PBEsol on r²SCAN geometries gives interstitial Li in Mo3Si (space group Pm-3n) (remark: not checked against measurements) a dissolution energy of Li, referenced to bulk Li of 5.17 eV. PBEsol on r²SCAN geometries predicts that an interstitial vanadium atom in titanium nitride (space group Fm-3m) (remark: not checked against measurements) has a dissolution energy of V, referenced to bulk V of 7.94 eV. optB86b-vdW on r²SCAN geometries gives nickel-site zinc in trinickel silicide (space group Pm-3m) (element-rich limits at μ_i = μ_i(pure element) or where a vacancy formation energy reaches zero, other compounds neglected) (remark: not checked against measurements) a solution energy of Zn under Ni-rich conditions, relative to bulk Zn of 0.36 eV and a solution energy of Zn under Si-rich conditions, relative to bulk Zn of -0.24 eV. PBEsol on rescaled r²SCAN geometries predicts that S trapped at a vacancy of Si in cobalt monosilicide (space group P2_13) (S adjacent to 7 Co and 6 Si, including the cost of creating the vacancy, H2S as S source with H2 as by-product, elemental reservoir for the removed Si) (remark: not checked against measurements) has a heat of solution without zero-point correction of 2.21 eV and a dissolution energy with r2SCAN zero-point correction of 2.13 eV.